Calculated properties

| formula | system | theory | remark | shortest distance from the molecule's Cl to an inhibitor's H [Å] | height of the precursor's Mo above the undisturbed layer's top heavy atom [Å] | net Bader charge of the adsorbed molecule [e] |
|---|---|---|---|---|---|---|
| bare Mo(110) | MoCl5 adsorbed on a full inhibitor layer of butanal (bound by butanal → C4H7O* + ½ H2; 5.9 per nm²), less one molecule per cell,, 1.54 nm² cell | r2SCAN+rVV10 | the adsorbed precursor is ionized, so this holds only at about one per cell | 2.66 | 1.1 | -0.81 |